r2SCAN+rVV10 predicts that tetrakis(dimethylamido)titanium adsorbed on a full inhibitor layer of aniline (bound by aniline + OH* → C6H6N* + H2O; 2.7 per nm²), less one molecule per cell, on a-TiO$_2$ with a surface OH coverage of 4.1 per nm² (lateral cell area: 1.46 nm²) (remark: one patch of a glass that a learned potential made) has a nearest-neighbor distance from the molecule's Ti to surface O of 2.29 Å, a nearest-neighbor distance from the molecule's N to surface Ti of 2.18 Å, a z-position of the precursor Ti relative to the top heavy atom of the undisturbed layer of -1.3 Å and a total Bader charge of the adsorbed molecule of 0.22 e.